Calculated properties

With rev-vdW-DF2//r2SCAN+rVV10, we obtain for the reaction O-AlEt2* + H2O → O-AlEt(OH)* + C2H6 (co-reactant's ligand exchange; following O-H* + AlEt3 → O-AlEt2* + C2H6; the grafted Al is bonded to two O of the surface) on hydroxylated monoclinic HfO2(001), with 7.6 bridging OH per nm² (1.06 nm² surface cell) (remark: not checked against measurements) an energy of adsorption of the unreacted species (exothermic taken as negative) of -0.90 eV, a reaction energy with reactants and products at infinite separation of -2.20 eV, an E(adsorbed products before desorption) − E(separated reactants) of -2.51 eV and a ΔE_des (gaseous product) of 0.30 eV.